* bare (10-10) face of beta-Si3N4, surface N atom (bonded to 3 Si; 2.0 Å below the adsorbate-free surface's top heavy atom; one of 2 alike) beside reacted SiCl4 (split into Cl2Si (on N) and 2 × Cl (on Si)), adsorbed at a surface density of 0.76 × 10¹⁴ per cm²: PBEsol ΔSCF on r2SCAN+rVV10 geometries (remark: its lab check passed, but had no case like this; other products may be lower) binding energy Eb of the nitrogen 1s level with respect to the vacuum level of the surface without adsorbates (calibrated to one measured line) 403.55 eV, nitrogen 1s core-electron binding energy shift (ΔCEBE) from the same level in the substrate -0.11 eV